## Si2N2O (Cmc21), substitutional vanadium impurity at the Si site, μ_tot(q = +1) = 0 μB, μ_tot(q = 0) = 1 μB
HSE results
remark: such energies were too low in their lab check
vertical emission energy for radiative electron capture at charge state +1: 4.07 eV
vertical excitation energy from the defect level to the CBM, initial charge state 0: 5.87 eV
vertical emission energy for recombination of a valence band hole with the defect in charge state 0: 0.72 eV
optical ionization energy (vertical) for hole detrapping from charge +1: 2.53 eV

## 4H-SiC (P63mc), Sc–Sc complex (Sc_Si–Sc_Si), both on k sites of Si, spin moment 0 μB in charge state 0 and 1 μB in charge state -1, metastable in charge state -1
DD-r²SCAN results
remark: the spin is unsure; may be a broken-symmetry spin state; such values missed their lab check
vertical emission energy for radiative electron capture at charge state 0: 2.35 eV
vertical excitation energy from the defect level to the CBM, initial charge state -1: 3.18 eV
vertical emission energy for recombination of a valence band hole with the defect in charge state -1: 0.32 eV
optical ionization energy (vertical) for hole detrapping from charge 0: 1.15 eV